Computed values

the reaction Mo(C6H6)2(g) + 4 O3(g) → Mo(s) + C6H6(g) + 6 CO2(g) + 3 H2(g) / RPBE//rev-vdW-DF2 (remark: this method missed its lab check, putting depositions too far uphill) / reaction energy from total electronic energies: -30.99 eV / reaction free energy at 200 °C with each gas at 1 bar: -34.47 eV / reaction free energy at 300 °C with each gas at 1 bar: -35.13 eV / reaction free energy at 400 °C with each gas at 1 bar: -35.79 eV